{"formula": "VAl12", "sg": "Im-3", "case": "Ga substituting for Al, 1 in 24", "xc": "DFT (PBEsol)", "N(E) within ~0.4 eV of E_F [states/eV per atom]": 0.537}
{"formula": "Sc2PdZn5", "sg": "P21/m", "xc": "HSE06 hybrid DFT", "N(E) within ~0.4 eV of E_F [states/eV per atom]": 0.355}
{"formula": "D022 TaAl3", "sg": "I4/mmm, No. 139", "xc": "DFT-LDA", "N(E) within ~0.4 eV of E_F [states/eV per atom]": 0.185}
{"formula": "Au4AgCu2Sn5", "sg": "P3m1, No. 156", "case": "neutral V_Au center (site 2 of 4), 36-atom cell", "xc": "HISS", "N(E) within ~0.4 eV of E_F [states/eV per atom]": 0.315}
{"formula": "Y15TaIr12Au4", "sg": "I4mm, No. 107", "xc": "DFT (PBEsol)", "N(E) within ~0.4 eV of E_F [states/eV per atom]": 0.558}
{"formula": "Pt2Cu", "sg": "P-1, No. 2", "xc": "DFT (PBEsol)", "N(E) within ~0.4 eV of E_F [states/eV per atom]": 0.876}
{"formula": "Fe4Co8In3Ga", "sg": "Pm-3m", "xc": "OFR2", "N(E) within ~0.4 eV of E_F [states/eV per atom]": 0.529, "spin polarization around the Fermi energy [%]": -14.82, "largest atomic spin magnetic moment [μ_B]": 2.924}
{"formula": "Ni6CuIn5", "sg": "P-6m2, No. 187", "case": "Ga_In center (site 2 of 4), 1 in 15", "xc": "r2SCAN+rVV10", "N(E) within ~0.4 eV of E_F [states/eV per atom]": 0.511}
{"formula": "FeNiGa2", "sg": "P4/mmm, No. 123", "case": "Al_Ga center, 1 in 16", "xc": "DFT (PBEsol)", "N(E) within ~0.4 eV of E_F [states/eV per atom]": 0.558}
{"formula": "BaSrPd2Zn2", "sg": "P-3m1, No. 164", "xc": "MS-PBEl", "N(E) within ~0.4 eV of E_F [states/eV per atom]": 0.412}
{"formula": "Ge2C", "sg": "P21", "case": "neutral Ge vacancy (next to 2 C), 24-atom cell", "xc": "optB86b-vdW", "N(E) within ~0.4 eV of E_F [states/eV per atom]": 0.206}
{"formula": "Co2WGe2", "sg": "Fmmm, No. 69", "xc": "HSE06 hybrid DFT", "N(E) within ~0.4 eV of E_F [states/eV per atom]": 0.460, "Hill shear modulus [GPa]": 62.89, "E_Hill [GPa]": 172.5, "ν_H": 0.371, "longitudinal sound speed in the polycrystalline material [km s⁻¹]": 5.204, "transverse acoustic velocity v_T in polycrystalline form [km s⁻¹]": 2.354}
{"formula": "BaIr4Si4", "sg": "I4/m, No. 87", "case": "Sb_Si center, 1 in 12", "xc": "HSE06 hybrid DFT", "N(E) within ~0.4 eV of E_F [states/eV per atom]": 0.237}
{"formula": "Mo3Al8", "sg": "C2/m, No. 12", "case": "Au_Mo center (11-fold site), 1 in 9", "xc": "DFT (PBEsol)", "N(E) within ~0.4 eV of E_F [states/eV per atom]": 0.299}
{"formula": "ScTi3Co16Au4", "sg": "P-43m, No. 215", "xc": "DFT (PBEsol)", "N(E) within ~0.4 eV of E_F [states/eV per atom]": 1.260, "spin polarization around the Fermi energy [%]": -61.84, "largest atomic spin magnetic moment [μ_B]": 1.391, "formation energy referenced to the F-43m phases of TiCo4Au and ScCo4Au [meV atom⁻¹]": 1.036}
{"formula": "SnInO4", "sg": "I-4m2, No. 119", "case": "Pb_Sn center, 1 in 5", "xc": "r2SCAN meta-GGA", "N(E) within ~0.4 eV of E_F [states/eV per atom]": 1.048}
{"formula": "PtAg7", "sg": "Fm-3m, No. 225", "xc": "DFT (PBEsol)", "N(E) within ~0.4 eV of E_F [states/eV per atom]": 0.238}
{"formula": "Fe4PtNi3", "sg": "P4/mmm, No. 123", "case": "Mn_Ni center (site 1 of 3), 1 in 12", "xc": "DFT (PBEsol)", "remark": "doubtful", "N(E) within ~0.4 eV of E_F [states/eV per atom]": 0.880, "spin polarization around the Fermi energy [%]": -17.85, "total magnetic moment per cell [μ_B]": 46.22, "largest atomic spin magnetic moment [μ_B]": 2.677}
{"formula": "Ni3InN", "sg": "Pm-3m, No. 221", "xc": "vdW-DF-cx", "N(E) within ~0.4 eV of E_F [states/eV per atom]": 0.473}
{"formula": "Ag3GeS4", "sg": "Pmn21, No. 31", "case": "neutral V_S center (site 2 of 3), 32-atom cell", "xc": "HSE06 hybrid DFT", "N(E) within ~0.4 eV of E_F [states/eV per atom]": 0.425}
{"formula": "Ir2CoPt", "sg": "R3m", "case": "neutral Ir vacancy (next to 9 Ir and 3 Pt), 36-atom cell", "xc": "HSE06 hybrid DFT", "N(E) within ~0.4 eV of E_F [states/eV per atom]": 0.598}
{"formula": "Sc4Pd2CuGa", "sg": "R-3m, No. 166", "xc": "DFT-LDA", "N(E) within ~0.4 eV of E_F [states/eV per atom]": 0.748}
{"formula": "Pd8CuGe2", "sg": "Immm, No. 71", "xc": "SOGGA", "N(E) within ~0.4 eV of E_F [states/eV per atom]": 0.564}
{"formula": "RhCo4Al5", "sg": "P4/mmm, No. 123", "case": "Ir_Rh center, 1 in 4", "xc": "DFT (PBEsol)", "N(E) within ~0.4 eV of E_F [states/eV per atom]": 0.464, "spin polarization around the Fermi energy [%]": 1.37, "total magnetic moment per cell [μ_B]": 0.261, "largest atomic spin magnetic moment [μ_B]": 0.052}
{"formula": "V2GaC MAX phase", "case": "Ge_Ga center, 1 in 8", "xc": "HISS", "N(E) within ~0.4 eV of E_F [states/eV per atom]": 0.405}
{"formula": "Mg2MnNi3", "sg": "P63/mmc, No. 194", "xc": "r2SCAN meta-GGA", "N(E) within ~0.4 eV of E_F [states/eV per atom]": 0.562, "spin polarization around the Fermi energy [%]": 0.67, "largest atomic spin magnetic moment [μ_B]": 3.530}
{"formula": "CaGa4", "sg": "P-1, No. 2", "xc": "MS-PBEl", "N(E) within ~0.4 eV of E_F [states/eV per atom]": 0.222}
{"formula": "gamma-Ti3O5", "sg": "C2/c", "xc": "DFT-LDA", "N(E) within ~0.4 eV of E_F [states/eV per atom]": 0.708}
{"formula": "LuPdAu3", "sg": "Cm", "xc": "r2SCAN meta-GGA", "N(E) within ~0.4 eV of E_F [states/eV per atom]": 0.345, "formation energy referenced to the I4/m phases of LuPd4 and LuAu4 [meV atom⁻¹]": -33.53}
{"formula": "Ba15LaBi4Se8", "sg": "Pm, No. 6", "xc": "DFT (PBEsol)", "N(E) within ~0.4 eV of E_F [states/eV per atom]": 0.711}
{"formula": "La2Rh3AuSb4", "sg": "C222, No. 21", "case": "Zr_La center, 1 in 6", "xc": "vdW-DF-cx", "N(E) within ~0.4 eV of E_F [states/eV per atom]": 0.464}
{"formula": "Ti3Ir2Pd", "sg": "P4/mmm, No. 123", "xc": "HSE06 hybrid DFT", "N(E) within ~0.4 eV of E_F [states/eV per atom]": 0.797}